crystal & symmetry & system & experiment & method & remark & result \\
\hline
Ca3Ni2Ga3 & P21/m & Hf substituting for Ca (9-fold site), 1 in 12 & - & r2SCAN & - & lattice parameter a 4.164 Å; length of lattice vector b 14.65 Å; c-axis length 5.697 Å; mean dopant-site bond length (CN = 9) 2.941 Å; relative change in volume per atom -2.271 % \\
O3 Sn1 Zn1 & R32 & neutral point defect H_i, pure-element reservoirs, 40-atom supercell & - & PET-OMat-S (machine-learned potential) & - & formation energy 0.4 eV \\
Pt7 Si2 Zn1 & I4/mmm & - & - & PBEsol & - & N(E) within ~0.4 eV of EF 0.415 states/eV per atom \\
WC-type VN & - & - & VN (NaCl type, Fm-3m): band gap = 0 eV (a metal, no gap) & LAK & - & calculated band gap 0.0 eV \\
BaAlGaO4 & P63 & - & - & PBEsol & - & ω_max(Γ) of the simulation cell 922.9 cm⁻¹ \\
monoclinic NaNiO2 & - & - & - & LDA & - & net magnetization 0.2 μB per atom \\
D022 TaPd3 & I4/mmm & - & - & HSE06 & - & N(E) within ~0.4 eV of EF 0.277 states/eV per atom \\
C6 Nb1 Ti5 & C2/m & - & - & v2-sregTM & - & N(E) within ~0.4 eV of EF 0.213 states/eV per atom \\
As2 Cu1 Lu1 Zn1 & P3m1 & - & - & WC & doubtful: it includes the strain energy of another functional's geometry & E_form -0.6 eV atom⁻¹ \\
Ag3 O4 P1 & P-1 & point defect Co_Ag (4-fold site), sublattice concentration 1/12 & - & r²SCAN+rVV10 & doubtful: the moment doesn't fit the electron count, so bands are partly filled on this k-mesh & net μ_spin per cell 2.583 μB; max. atomic spin moment ms 2.385 μB \\
Ba1 Ga4 Pt2 Rh1 & R-3m & neutral point defect V_Ga (13-fold site), 32-atom host supercell & - & PBEsol & - & N(E) within ~0.4 eV of EF 0.417 states/eV per atom \\
Ga3Al3N4As2 & P3m1 & Ge substituting for Al (next to 3 N), 1 in 9 & - & PBEsol & - & N(E) within ~0.4 eV of EF 0.101 states/eV per atom \\